intermetallic Ti5Co4Cu(110) (space group No. 123) (8.3-Å-thick slab) was studied in PBEsol, where its net spin moment equals 0.00 μB/atom.
A neutral Mo vacancy defect (site 1 of 2) in a sheet of tantalum molybdenum sulfide TaMo2S6 (periodic cell with 27 atoms) was studied in r2SCAN+SOC, where its vacuum work function equals 6.01 eV.
Within r²SCAN, the yttrium scandium arsenide Y5Sc3As8 (space group No. 166) is found to have a volume per atom of 23.2 Å3/atom.
The (001) surface of vanadium tin sulfide VSnS4 (space group No. 14) (12.4-Å-thick slab) was studied in PBEsol, where its net spin moment equals 0.15 μB/atom.